| formula | symmetry | case | functional | remark | result |
|---|---|---|---|---|---|
| tetragonal perovskite BTO | - | Ru substitutional on Ba (Ru_Ba) | DFT-r2SCAN | the perfect host is probably unstable at 0 K; the spin is unsure | number of singly occupied orbitals in the +6 charge state 0.0; number of singly occupied orbitals in the +4 charge state 0.0; number of singly occupied orbitals in the +2 charge state 4; number of singly occupied orbitals in the +1 charge state 1; number of singly occupied orbitals in the 0 charge state 0.0; number of singly occupied orbitals in the -1 charge state 1 |
| ferroelectric lithium niobate | - | Ni substitutional on Li (Ni_Li) | DFT-r2SCAN | - | number of singly occupied orbitals in the +3 charge state 0.0; number of singly occupied orbitals in the +1 charge state 2; number of singly occupied orbitals in the -1 charge state 0.0; μ_Ni in the PAW sphere at defect charge state q = +1 1.63 Bohr magnetons |
| zinc-blende GeSi | - | Mg substitutional on Ge (Mg_Ge) | DFT-r2SCAN | the spin is unsure | number of singly occupied orbitals in the 0 charge state 2; number of singly occupied orbitals in the -1 charge state 1; number of singly occupied orbitals in the -2 charge state 0.0; μ_Mg in the PAW sphere at defect charge state q = 0 0.06 Bohr magnetons; μ_Mg in the PAW sphere at defect charge state q = -1 0.03 Bohr magnetons |
| boron nitride | F-43m, cubic | W substitutional on B (W_B) | DFT-r2SCAN | the spin is unsure | number of singly occupied orbitals in the +3 charge state 0.0; number of singly occupied orbitals in the +2 charge state 1; number of singly occupied orbitals in the +1 charge state 2; number of singly occupied orbitals in the 0 charge state 1; μ_W in the PAW sphere at defect charge state q = +2 0.83 Bohr magnetons; μ_W in the PAW sphere at defect charge state q = +1 1.65 Bohr magnetons |
| 4H-silicon carbide | P63mc, hexagonal | Ag substitutional on C (Ag_C), on the 2b site with 4 Si neighbours at a mean 1.88 Å | DFT-r2SCAN | the spin is unsure | number of singly occupied orbitals in the +3 charge state 0.0; number of singly occupied orbitals in the +2 charge state 1; number of singly occupied orbitals in the -1 charge state 0.0 |
| beta-Ga2O3 | C2/m | interstitial W | DFT-r2SCAN | the spin is unsure; a lower state may be missing | number of singly occupied orbitals in the +6 charge state 0.0; number of singly occupied orbitals in the +5 charge state 1; number of singly occupied orbitals in the +4 charge state 2; number of singly occupied orbitals in the +3 charge state 1; number of singly occupied orbitals in the +2 charge state 2; μ_W in the PAW sphere at defect charge state q = +5 0.86 Bohr magnetons |
| GeSi3 | P-4m2, tetragonal | Na substitutional on Si (Na_Si), an ordered alloy, on the 2g site with 2 Si + 2 Ge neighbours at a mean 2.38 Å | DFT-r2SCAN | the spin is unsure | number of singly occupied orbitals in the +1 charge state 2; number of singly occupied orbitals in the -2 charge state 1; μ_Na in the PAW sphere at defect charge state q = +1 0.03 Bohr magnetons; μ_Na in the PAW sphere at defect charge state q = -2 0.01 Bohr magnetons |
| HZO | Cmmm, orthorhombic | Ge substitutional on Hf (Ge_Hf) | DFT-r2SCAN | - | number of singly occupied orbitals in the +1 charge state 1; number of singly occupied orbitals in the 0 charge state 0.0; number of singly occupied orbitals in the -2 charge state 0.0 |